First-principles data

1. RhC₂O₅ (space group P2₁/c): r2SCAN+rVV10 computed band gap Eg 1.95 eV
2. FeTiTe (space group F-43m): HSE06 computed band gap Eg 2.03 eV